DFT results

HSE06+D3 gives a 2D sheet of Hf2 S5 Se1 Ti1 (space group Cm) (number of layers: 2) a cleavage energy of 0.27 J/m². HSE06+D3 gives a 2D sheet of Hf1 Se6 Sn2 (space group P-31m) (1-layer-thick film) a cleavage energy of 0.21 J/m². HSE06+D3 gives a 2D sheet of MgTe (magnesium telluride) (space group R-3m) (1-layer-thick film) a cleavage energy of 0.16 J/m². rVV10 predicts that a 2D sheet of NbS2 (niobium(IV) sulfide) (space group R3m) (number of layers: 2) has a cleavage energy of 0.62 J/m².